Calculated properties

Calculations on Hf5S8 (No. 12) with a learned potential, on a structure that the potential relaxed and DFT didn't yield a volume by a learned potential, on a structure that it relaxed and DFT didn't of 20.45 Å³ per atom, a formation energy by a learned potential, on a structure that it relaxed and DFT didn't of -1.758 eV per atom and an energy above rivals by a learned potential, on a structure that it relaxed and DFT didn't of 38 meV per atom. Calculations on LaF3 (P63/mmc) with DFT (r2SCAN) yield a density of 5.92 g/cm³ and a cohesive energy of 6.13 eV/atom. In experiments on LaF3 (P-3c1), the density is 5.93 g/cm³ and the cohesive energy is 6.13 eV per atom (heats of formation).